crystal  space group  system  method  result
rhombohedral Sr2AsBr  No. 166  -  LDA  theoretical band-gap energy 1.17 eV
rhombohedral PtCo2Ni2Al5  No. 160  -  PET-OMat-S (machine-learned potential)  elastic modulus C44 45.39 GPa; νH 0.374; aggregate compressional wave velocity VP 5.467 km/s; transverse wave speed cT in a polycrystalline solid 2.454 km/s; Debye temperature derived from elastic moduli 355.1 K
Sn2Se3  R-3m  -  rVV10  V/N 27.1 A^3/atom
cubic In2Ge  No. 225  -  WC  minimum optical phonon frequency ω_min at the Γ point (imaginary modes negative) 99.84 1/cm
orthorhombic Mo2InGaO8  No. 44  -  PBEsol  V/N 11.3 A^3/atom
Ti8CoIr  P21/m  +2.25% shear strain between [001] and [100]  PBEsol  D(E) averaged from about 0.4 eV below to about 0.4 eV above EF 1.266 states/eV per atom; strain energy Es 1.543 meV/atom; shear component of the stress tensor 1.437 GPa
Sr2NiCuAs2  P-6m2  -  HSE06  D(E) averaged from about 0.2 eV below to about 0.2 eV above EF 0.203 states/eV per atom
monoclinic Ag2CdSiS3Te  No. 8  +1.6% (001) biaxial strain  PET-MAD-S 1.6 (machine-learned potential)  strain energy Es 1.934 meV/atom; average in-plane stress (tensile positive) 0.809 GPa